DFT results

tetragonal SrAuGa6 (space group P4/mmm); DFT-r2SCAN; field gradient Vzz (Au) 8.41 ×10²¹ V/m²; field gradient's asymmetry (Au) 0.00
orthorhombic La2Pd2Au (space group Cmmm); DFT-r2SCAN; field gradient Vzz (Au) -29.5 ×10²¹ V/m²; field gradient's asymmetry (Au) 0.08; quadrupole coupling size (Au) 390 MHz; highest NQR line (Au) 195 MHz
rhombohedral Ni2PtGe4 (space group R-3m); DFT-r2SCAN; field gradient Vzz (Pt) -21.9 ×10²¹ V/m²; field gradient's asymmetry (Pt) 0.00
monoclinic Ag2AuAsTe4 (space group P2/m); r2SCAN+rVV10; field gradient Vzz (Au) 16.0 ×10²¹ V/m²; field gradient's asymmetry (Au) 0.35; quadrupole coupling size (Au) 212 MHz; highest NQR line (Au) 108 MHz